Calculated properties

compound; symmetry; system; method; result
Mn7CrSi16O40; P1; -; r²SCAN+U; "modulus of rigidity (G) 81 GPa; elastic modulus 203 GPa"
KTa2Mo2Si8N16; No. 38; -; r²SCAN; "modulus of rigidity (G) 56 GPa; elastic modulus 141 GPa"
NiCu2Au13; No. 139; -; r²SCAN; calculated E_gap 0.00 eV
K2TeOF4; No. 63; (010) face; r²SCAN+rVV10; specific surface energy 0.18 J m⁻²
GeMoO2(PO4); No. 14; -; r²SCAN+U+rVV10; "modulus of rigidity (G) 50 GPa; elastic modulus 126 GPa"
HfAl4C4; No. 166; -; r²SCAN; K0 188 GPa
RaAg2GeS4; No. 121; -; HSE; calculated E_gap 1.74 eV
Mg3FeO4; No. 221; -; HSE; mean atomic volume 9.5 Å³ per atom
TiW2N5; No. 63; -; r²SCAN; "mass density 8.49 g/cm^3; cohesive energy 6.31 eV/atom; electronic density of states at the Fermi level N(EF) 0.382 per eV per atom"
Ba2BiCuO6; No. 225; -; r²SCAN+U; K0 128 GPa
BaBe2(PO4)2; No. 147; -; r²SCAN; formation energy -2.93 eV/atom
Rh3Ga4; No. 123; -; BEEF-vdW; mean atomic volume 15.7 Å³ per atom
Ca2UN3; No. 12; -; r²SCAN; mean atomic volume 15.0 Å³ per atom
Ti4GeSi7; I212121; (012) surface; r²SCAN; specific surface energy 1.85 J m⁻²
alpha-Sr3(PO4)2; R-3m; -; HSE; εs 18.7
WMnB; No. 62; elements: metals; r²SCAN; ΔE for the lowest-energy site swap of two unlike atoms 1.85 eV